Simulation summary

pentacopper silicide (Cu5Si) (P-62m); PET-OMat-S (machine-learned potential); K_0: 141 GPa
SrAgAs (P63/mmc); DFT (PBEsol); K_0: 56 GPa
BaSr2Pb3Se4S2 (C2); PET-MAD-S 1.6 (machine-learned potential); K_0: 46 GPa
CuAgGeS2Te (Cm); DFT (PBEsol); K_0: 66 GPa
half-Heusler ZrRuTe; DFT (PBEsol); K_0: 157 GPa
ordered In0.4Al0.6P0.8Sb0.2 (R3m); PET-OMat-S (machine-learned potential); K_0: 63 GPa
KHg2InSe4 (I222); DFT (PBEsol); K_0: 19 GPa
La2MgZnN (P4/mmm); DFT (PBEsol); K_0: 72 GPa
HfNb2V3N6 (P312); MACE-MPA-0 (machine-learned potential); K_0: 275 GPa
Na2CdI4 (I-42m); DFT (PBEsol); K_0: 3 GPa
Ba2WO5 (C2/c); r2SCAN meta-GGA; K_0: 93 GPa
FeIr7 (Fm-3m); DFT (PBEsol) (remark: not the ground state); K_0: 338 GPa
WNb2Mo5 (I4/mmm); PET-OMAD-S (machine-learned potential); K_0: 238 GPa
SrH2CaO2BrCl (Cm); DFT (PBEsol); K_0: 31 GPa
Sr2MnPbTe4 (P2/m); DFT (PBEsol); K_0: 42 GPa
SrGaInS4 (P4/nbm); HSE06 hybrid DFT; K_0: 34 GPa
LiSr2AsO (P4/mmm); DFT (PBEsol); K_0: 57 GPa
MgZn2F6 (P-31m); vdW-DF-cx; K_0: 97 GPa
BaCa3S4 (Cmmm); DFT (PBEsol); K_0: 57 GPa
In3Ga2Al2As7 (I-4m2); PET-MAD-S 1.6+D3(BJ) (machine-learned potential); K_0: 64 GPa
In6NP4As (P3m1); GFN1-xTB (tight binding); K_0: 63 GPa
CsInI2 (R-3m); PET-MAD-S 1.6 (machine-learned potential); K_0: 11 GPa
BaSr2S3 (Immm); DFT (PBEsol); K_0: 41 GPa
distrontium germanide (Sr2Ge) (Fm-3m); DFT (PBEsol); K_0: 30 GPa
TaNbFe (Imma); HISS; K_0: 232 GPa
ordered Cd0.25Zn0.75S0.75Se0.25 (R3m); SevenNet-l3i5 (machine-learned potential); K_0: 61 GPa
YAgGe2S4 (P2/m); DFT (PBEsol); K_0: 76 GPa
FeAuNi (I4mm); DFT (PBEsol); K_0: 189 GPa
ordered NiSn0.5Ge1.5 (Pn-3m); MACE-MPA-0 (machine-learned potential); K_0: 102 GPa
Y2Ir2Cu (Immm); MACE-MPA-0 (machine-learned potential); K_0: 112 GPa
K2SnCd2Te4 (C2/m); DFT (PBEsol); K_0: 21 GPa
HgGa4P4S (R3m); PET-OMAD-S (machine-learned potential); K_0: 75 GPa